## otherwise bare Si(001)-2×1, band of the Ge-H stretch of GeH bonded to three Si (2 modes per cell) at the reacting site before the step H* + H* → H2(g) (at neighbouring atoms of two dimers in one row (Ge-H and Ge-H)), 2.4 nm² cell
r²SCAN+rVV10 results
harmonic wavenumber of the band's lowest mode: 2059 cm-1
harmonic wavenumber of the band's highest mode: 2088 cm-1
harmonic wavenumber (as seen by a field normal to the surface): 2074 cm-1
harmonic wavenumber (as seen by a field parallel to the surface): 2066 cm-1

## amorphous SiO2 with 4.1 OH per nm², band of the bend of OH bonded to Si (mixed with the Si-O stretch of OH bonded to Si; motion of the slab's own bonds; the higher in wavenumber of 2 such; 2 modes per cell) at the reacting site before the step O-H* + O-SiCl3* → (O)2SiCl2* + HCl (earlier: SiCl4 binds at O-H and loses Cl as HCl), 1.5 nm² cell
r²SCAN+rVV10 results
remark: such values missed their lab check in r2SCAN+rVV10; one small patch, and a learned potential made the glass
harmonic wavenumber of the band's lowest mode: 1035 cm-1
harmonic wavenumber of the band's highest mode: 1065 cm-1

## β-Si3N4(0001) with 6.0 NH2 and 6.0 NH per nm², band of the twist of NH2 bonded to Hf and Si (mixed with the rock of NH2 bonded to Hf and Si; 2 modes per cell) at the reacting site after the step N-H* + Hf(OMe)4 → N-Hf(OMe)3* + MeOH, 1.5 nm² cell
r²SCAN+rVV10 results
remark: such values missed their lab check in r2SCAN+rVV10; the product may have lower forms
harmonic wavenumber of the band's lowest mode: 940 cm-1
harmonic wavenumber of the band's highest mode: 956 cm-1